With r2SCAN+rVV10//rev-vdW-DF2, we obtain for cyclo[CH(SiCl₃)CHCHCHCH](ads) on Mo₃Si(110), Si-terminated (remark: the same calculation in rev-vdW-DF2 missed its lab check) an adsorption energy E_ads (negative = bound) of -0.82 eV and a formation energy relative to HCl(g), SiH₄(g), CH₄(g) and H₂(g) of 3.26 eV.

Calculations on clean beta-phase Mo₂N(001) substrate after PH₃ adsorption (coverage 0.69 × 10¹⁴ cm⁻², molecular state) with RPBE (remark: the same calculation in r2SCAN+rVV10 missed its lab check; the surface is metastable, as it has a lower form; at best metastable, as a reacted form is lower in r2SCAN+rVV10) yield an adsorption energy (negative if bound) of -0.67 eV.

Calculations on SiMe3Cl adsorbed on bare α-Al2O3(0001) (coverage 0.73 × 10¹⁴ cm⁻², molecular state) with ωB97M-V//r2SCAN+rVV10 (remark: not checked against measurements; at best metastable, as a reacted form is lower in r2SCAN+rVV10) yield an adsorption energy (negative if bound) of -1.15 eV.

Calculations on acetic acid adsorbed on Si(100)-(2×1), with one H on each dimer atom (coverage 0.85 per nm², intact) with ωB97M-V//r2SCAN+rVV10 (remark: not checked against measurements; at best metastable, as a reacted form is lower in r2SCAN+rVV10) yield an adsorption energy (negative if bound) of -0.44 eV.

Calculations on H₂S adsorbed at the bare (100) facet of TiN (coverage 0.86 × 10¹⁴ cm⁻², molecular state) with r2SCAN+rVV10 (remark: this method missed its lab check; the program warned about an electronic state) yield an adsorption energy (negative if bound) of -0.57 eV.

With r2SCAN+rVV10, we obtain for EtCOOH adsorbed on a free monolayer of MoS2 (coverage 0.72 per nm², intact) (remark: not checked against measurements) an adsorption energy (negative if bound) of -0.38 eV.

With optB88-vdW//rev-vdW-DF2, we obtain for C₂H₄ adsorbed on the Si-terminated (112) surface of tetragonal MoSi₂ (remark: the same calculation in rev-vdW-DF2 missed its lab check) an adsorption energy E_ads (negative = bound) of -1.29 eV and an E_f (vs. CH₄(g), H₂(g)) of 1.02 eV.

With r2SCAN+rVV10 in VASP, we obtain for NMe3 adsorbed on bare Ru(0001) (coverage 0.99 × 10¹⁴ cm⁻², molecular state) (remark: this method missed its lab check) an adsorption energy (negative if bound) of -1.55 eV.